DFT results

| Crystal | Symmetry | Case | Theory | Density of states within about 0.4 eV of the Fermi level [states/eV per atom] |
|---|---|---|---|---|
| CaMgSn$_{6}$ | P4/mmm, #123 | - | DFT-PBEsol | 0.457 |
| rock-salt cadmium selenide | - | - | DFT-PBEsol | 0.285 |
| Ge$_{2}$S$_{3}$Sb | P$\bar{1}$, #2 | - | DFT-HSE06 | 0.165 |
| CoNiP$_{4}$W$_{2}$ | P$\bar{3}$m1, #164 | neutral point defect Vac$_{Ni}$, 32-atom cell | DFT-PBEsol | 0.353 |
| Mo$_{3}$Ta | P4/mmm, #123 | substitutional vanadium on the molybdenum site (site 1 of 4), 1 in 24 | DFT-PBEsol | 0.571 |
| LiAgCu16 | C2/m | - | OFR2 | 0.300 |
| SrRuIr2Ga4 | R-3m | - | DFT (LDA) | 0.410 |
| B$_{3}$RhW$_{3}$ | Cmcm, #63 | neutral point defect Vac$_{W}$ (15-fold site), 42-atom cell | DFT-HSE06 | 0.328 |